Simulation summary

[rev-vdW-DF2] MoBr adsorbed on the Si-terminated Mo3Si(110) surface precovered with 17.7 Si atoms/nm², periodic surface cell of 1.35 square nanometres (remark: the surface itself rearranges; an adsorbed state may be short-lived; the search may have missed a lower arrangement of the layer): minimum adsorbate–surface Mo–Si distance = 2.50 angstrom, shortest Mo_ads–Mo_surf distance = 3.38 angstrom, adsorbate Mo–Br bond length = 2.47 angstrom